Compound  Space group  Theory  Theoretical band gap [eV]
TiSe₂O₆  P2₁/c, no. 14  r2SCAN+D3(BJ)-ATM  2.93